First-principles data

the reaction SiH2* → SiH* + H* on Ru(10-15) by r²SCAN+rVV10//rev-vdW-DF2 (remark: the same calculation in rev-vdW-DF2 missed its lab check) => activation energy from the adsorbed reactant 0.05 eV
SiClF(a) → SiF(a) + Cl(a) on the Si-terminated (111) face of TiSi₂, Strukturbericht C54 by r²SCAN+rVV10//rev-vdW-DF2 (remark: the same calculation in rev-vdW-DF2 missed its lab check; the saddle has no imaginary mode on a rigid slab; the surface itself rearranges) => activation energy from the adsorbed reactant 0.61 eV
bond-breaking step that turns adsorbed SiCl₃ into adsorbed SiCl₂ plus chlorine adatom on Ni/Si-terminated NiSi(111) by r²SCAN+rVV10//rev-vdW-DF2 (remark: the same calculation in rev-vdW-DF2 missed its lab check) => activation energy from the adsorbed reactant 0.17 eV
elementary step CH₂CCH₂* + * → CH₂CCH* + H* on Mo(111) by r²SCAN+rVV10//rev-vdW-DF2 (remark: the same calculation in rev-vdW-DF2 missed its lab check) => activation energy from the adsorbed reactant 0.22 eV, ETS relative to the gas-phase reactant -2.69 eV
surface reaction OCCHCO_ads → CHCO_ads + CO_ads over Co(0001) by optB88-vdW//rev-vdW-DF2 (remark: the same calculation in rev-vdW-DF2 missed its lab check) => activation energy from the adsorbed reactant 0.47 eV
CNC(CH3)NCO* dissociation into CH3C(N)NC* and CO* on Ir(111) by RPBE//rev-vdW-DF2 => activation energy from the adsorbed reactant 0.61 eV
reaction SiO* → O* + Si* on Si-terminated hexagonal MoSi2(10-11) by RPBE//rev-vdW-DF2 => activation energy from the adsorbed reactant 0.42 eV, ETS relative to the gas-phase reactant -1.58 eV
cyclo[CCHCHCHCH]* → cyclo[CCCHCHCH]* + H* on θ-CuAl₂(001) with Al termination by r²SCAN+rVV10//rev-vdW-DF2 (remark: the same calculation in rev-vdW-DF2 missed its lab check; the surface itself rearranges) => activation energy from the adsorbed reactant 1.56 eV
reaction Hf(N(CH3)2)2N* → Hf(N(CH3)2)N* + N(CH3)2* on Hf/N-terminated HfN(100) by r²SCAN+rVV10//rev-vdW-DF2 (remark: the same calculation in rev-vdW-DF2 missed its lab check; the saddle has no imaginary mode on a rigid slab; the program warned about an electronic state) => activation energy from the adsorbed reactant 1.48 eV
transfer of one hydrogen atom from adsorbed CH₂OH to the Mo/N-terminated β-Mo₂N(001) surface to leave adsorbed HCHO by rev-vdW-DF2 (remark: this method missed its lab check; the program warned about an electronic state) => activation energy from the adsorbed reactant 0.60 eV
cleavage of adsorbed SiHN(C(CH₃)(NCH₃))(CH₃) into surface-bound N,N'-dimethylacetamidinate and SiH on the nickel-terminated (100) face of delta-Ni₂Si (axes chosen so that b < a < c), Me-amd: N,N'-dimethylacetamidinate by RPBE//rev-vdW-DF2 => activation energy from the adsorbed reactant 0.72 eV
*CH₃OH → *CH₃O + *H on RuAl(100) (Al-terminated) by rev-vdW-DF2 (remark: this method missed its lab check) => activation energy from the adsorbed reactant 0.32 eV, ETS relative to the gas-phase reactant -0.45 eV
SiClF₃* ⟶ SiF₃* + Cl* at the Si-terminated (011) facet of PtSi (lattice constants b < a < c) by RPBE//rev-vdW-DF2 (remark: the reactant is unbound in this method, so this means little) => activation energy from the adsorbed reactant 0.79 eV
elementary step CNC(CH₃)(O)NC* + * → CNC(CH₃)NC* + O* on Rh(111) by rev-vdW-DF2 (remark: this method missed its lab check) => activation energy from the adsorbed reactant 0.17 eV
CH₃CH(CH₂)CH₃ transfer from Al(CH₃CH(CH₂)CH₃)3F* to the Al-terminated Al₃Ta(110) surface to give Al(CH₃CH(CH₂)CH₃)2F* and CH₃CH(CH₂)CH₃* by r²SCAN+rVV10//rev-vdW-DF2 (remark: the same calculation in rev-vdW-DF2 missed its lab check; the barrier may be too low, as DFT didn't follow the whole path) => activation energy from the adsorbed reactant 0.63 eV
elementary step CH₃NC* + * → CH₂NC* + H* on W(110) by r²SCAN+rVV10//rev-vdW-DF2 (remark: the same calculation in rev-vdW-DF2 missed its lab check) => activation energy from the adsorbed reactant 0.97 eV